## tetragonal Ta2Si (I4/mcm)
DFT-r2SCAN results
elongation of the equilibrium morphology: 1
flatness of the Wulff construction: 1.1
Wulff-averaged surface energy: 2.74 J/m2
ΔE_f (5 nm particle): -0.270 eV per atom
sphericity Ψ of the equilibrium particle shape: 0.96

## orthorhombic AuHf3N2 (Cmcm)
DFT-r2SCAN results
average volume per atom: 14 A^3/atom

## hexagonal ordered Hf0.5Zr0.5Ni3(0001) surface (P6_3/mmc), spin polarization neglected
DFT-r2SCAN results
surface energy: 2.3 J/m2

## cubic RbGaF3 (Fm-3m)
DFT-r2SCAN results
formation energy from the elements: -2.7 eV per atom

## orthorhombic Mg10Sb2Te7(010) surface (Imm2)
r2SCAN+rVV10 results
ionization potential: 5.4 eV

## Y2TeO6 (P212121), (102) surface
DFT-r2SCAN results
surface energy: 1.2 J/m2

## rhombohedral NiCoCrNbO6 (R-3)
r2SCAN+rVV10 results
remark: the magnetic order is undecided
largest local moment: 2.51 Bohr magnetons
μ_0M: 0.45 T
lowest energy among non-FM spin configurations, referenced to FM: -54 meV per magnetic atom

## orthorhombic NiTeO3 (Pbca), V_O^{0} center
r2SCAN+U results
total magnetic moment difference (cell with one vacancy minus perfect cell): 0.00 Bohr magnetons